With DD-PBE0 on HSE06 geometries, we obtain for N on As's site next to interstitial H in zinc-blende GaAs [F-43m] (charge 0, spin 1/2, about C3v symmetry, nucleus: As with 4 Ga at 2.45 Å, 6.08 Å from the atom with the most spin, mean of 3 alike) a ⁷⁵As nuclear quadrupole coupling constant of -3.18 MHz and a spin density integrated over the atom's Voronoi cell of 0.020 electrons.